First-principles data

Formula; Space group; Theory; Formation enthalpy [eV atom⁻¹]
SbTe; Fm-3m; RPA@r²SCAN; 0.08
Pt2Se8SnZr; P1; r²SCAN+rVV10; -0.70